Task: estimate the HSE06 on r2SCAN+rVV10 geometries result for the Ta_Hf–N_O dopant pair at the 180° (100) domain wall of polar Pca2₁ HfO2 (opposite tetragonal pattern on the two sides of the wall, polar layers matched, in the 0 charge state, at (0, 0, 0) plus (0.25, -0.25, 0.25) of the non-polar parent cell, 3-fold O position, 51 Å² wall area per defect) (remark: not checked against measurements).
Answer: absolute value of the defect energy difference between the two domains 0.002 eV